Crystal & Functional & Shortest nearest-neighbor distance across the interface [Å] & Interfacial dipole [eV] \\
\hline
bcc Mo (110) grown on tetragonal CuGaS$_2$ (101) & r²SCAN+rVV10 & 2.33 & 0.04 \\
D03 LaMg$_3$ (111) grown on trigonal La$_2$O$_2$Se (0001) & r²SCAN+rVV10 & 2.03 & 1.50 \\
P-3m1 PtTe2(0001) on P-421m BaSe3(101) & r²SCAN+rVV10 & 3.11 & 0.46 \\
P-6m2 MoC(10-10) on Pnma LaYO3(100) & r²SCAN+rVV10 & 1.41 & 2.25 \\
bcc Ta (110) grown on cubic KMgF$_3$ (100) & r²SCAN+rVV10 & 2.34 & 2.28 \\
orthorhombic ZrTe$_5$ (010) grown on orthorhombic Sr$_2$PdO$_3$ (001) & r²SCAN+rVV10 & 3.18 & 1.60 \\
cubic VN (100) grown on hexagonal InGaO$_3$ (11$\bar{2}$0) & r²SCAN+rVV10 & 1.80 & -0.27 \\
tetragonal TaTe$_4$ (100) grown on rhombohedral InSe (0001) & r²SCAN+rVV10 & 3.57 & -0.09 \\
Fm-3m Pt(100) on I213 Hg3S2Cl2(100) & r²SCAN+rVV10 & 2.26 & 1.11 \\
monoclinic CuAl (11$\bar{2}$) grown on cubic HfPdSn (110) & r²SCAN+rVV10 & 2.50 & 0.13 \\
monoclinic Pd$_5$B$_2$ (100) grown on α-CdP$_2$ (100) & r²SCAN+rVV10 & 2.30 & 0.18 \\
monoclinic TaSb$_2$ (10$\bar{1}$) grown on rhombohedral YI$_3$ (0001) & r²SCAN+rVV10 & 3.85 & 0.19 \\